Sc8N7 (space group Fm-3m, No. 225) / phonons alone in PBEsol, at 300 K / mean free path of electrons at 300 K 15.1 nm